Computed values

Formula	Symmetry	System	Functional	Remark	Density of states within about 0.2 eV of the Fermi level [states/eV per atom]
YbCu2Si2	I4/mmm	(100) surface, 3.9 Å film	HISS	doubtful	0.476